Computed values

SiOCH model surface of methylated a-SiO$_{2}$ (2.8 Si-CH$_{3}$/nm², 1.4 OH/nm²), reaction O-[C4H12NSi]* + Ru(EtCp)2 → O-Ru(EtCp)* + [C4H12NSi]EtCp (Ru(EtCp)2 = bis(ethylcyclopentadienyl)ruthenium) at a full inhibitor layer of bis(dimethylamino)dimethylsilane (bound by SiMe2(NMe2)2 + H* → SiC4H12N* + C2H7N; 0.7 per nm²), lateral cell area 1.45 nm², under 10 Pa of gas
functional: transition-state theory on rev-vdW-DF2//r²SCAN+rVV10
remark: not checked against measurements; a higher saddle may lie on the way; from a constrained structure, not a true saddle; one patch of a glass that a learned potential made; the slab may have a lower form; with estimated vibrations
log10 of the rate constant of the reaction from the adsorbed state in s⁻¹ (250 °C): -23.0